DFT results

## La/AlAs (110)
DFT (r2SCAN) results
interface energy per unit area: -2.24 J/m^2

## RbLuO2 (10-14) (R-3m)/CdSe (11-20) (P63mc) interface
r2SCAN+rVV10 results
interfacial work of separation: 0.583 J/m^2
minimum interfacial distance: 2.19 Å
interface dipole Δ: -1.64 eV

## Hf3Pb/Al2O3
r2SCAN with HSE06 band edges results
remark: a learned potential made the glass; doubtful
p-type Schottky barrier: 4.53 eV

## F-43m SiC(111)A on P63mc GaN(0001)B, fit 3
r2SCAN+rVV10 with HSE06 band edges results
VBO (SiC relative to GaN): 1.11 eV
CBO (SiC relative to GaN): 0.131 eV
experimental value: the interface of SiC with GaN: valence band offset = 1.02 eV (in size, on 6H-SiC, type-II), conduction band offset = 0.62 eV (in size, on 6H-SiC, type-II)

## Pt2Si (101) (I4/mmm)/Hf2Ge (211) (I4/mcm) interface
r2SCAN+rVV10 results
interfacial work of separation: 3.21 J/m^2
minimum interfacial distance: 2.32 Å
Φ(Pt2Si) − Φ(Hf2Ge): 1.00 eV

## InAs (110) (F-43m) on a HfO2 (100) (P42/nmc) substrate, fit 3
r2SCAN+rVV10 with HSE06 band edges results
VBO (InAs relative to HfO2): 3.02 eV
CBO (InAs relative to HfO2): -2.99 eV

## Sb2Te3 (0001) (R-3m)/AgGaTe2 (110) (I-42d) interface, fit 2
r2SCAN+rVV10 results
interfacial work of separation: 0.203 J/m^2
minimum interfacial distance: 3.55 Å
interface dipole Δ: 0.0137 eV

## YOF (0001) (R-3m) on a RbLuS2 (0001) (R-3m) substrate
r2SCAN+rVV10 with HSE06 band edges results
VBO (YOF relative to RbLuS2): -5.13 eV
CBO (YOF relative to RbLuS2): -1.70 eV

## Pnma LaInO3(001) on P42/mnm GeO2(110)
r2SCAN+rVV10 results
interfacial work of separation: 2.46 J/m^2
minimum interfacial distance: 1.81 Å
interface dipole Δ: -2.11 eV

## amorphous Al0.9Ba0.1O1.45 on GaN
dielectric-dependent PBE0 results
remark: a learned potential made the glass
theoretical band gap of the dielectric: 7.18 eV

## Cmc21 ZrGeTe4(010) on Fd-3m La2Hf2O7(110)
r2SCAN+rVV10 with HSE06 band edges results
VBO (ZrGeTe4 relative to La2Hf2O7): 2.08 eV
CBO (ZrGeTe4 relative to La2Hf2O7): -3.18 eV

## NdPO4 (011) (P21/c) on a CuGaS2 (101) (I-42d) substrate
r2SCAN+rVV10 with HSE06 band edges results
remark: 4f levels left out
VBO (NdPO4 relative to CuGaS2): -2.96 eV
CBO (NdPO4 relative to CuGaS2): 2.37 eV

## cubic Ni7Ir (Fm-3m, #225)
DFT (r2SCAN) results
shear modulus G: 101 GPa
elastic modulus: 261 GPa

## tetragonal Zr2N (P42/mnm, #136)
DFT (r2SCAN) results
magnetic moment: 0.00 μB/atom

## TaO2 (100) (P42/mnm)/BN (110) (F-43m) interface
r2SCAN+rVV10 results
remark: this method failed a lab check: work of separation
interfacial work of separation: 1.60 J/m^2

## SrCO3 (001) (Pnma) on an Al4C3 (0001) (R-3m) substrate
r2SCAN+rVV10 with HSE06 band edges results
VBO (SrCO3 relative to Al4C3): -3.21 eV
CBO (SrCO3 relative to Al4C3): 1.05 eV